Task: estimate the B3LYP-D4/C-PCM result for the third intermediate in the aqueous cleavage of the Si-Sn bond of SiH2(OH)-SnH3 (a cluster model of SiGeSn) by HF2⁻ (3 further explicit waters, etchant at 1 mol/L, associative path; at this point: with the bond broken and a new group on the center).
Answer: silicon–tin separation along the bond to the leaving group 4.909 Å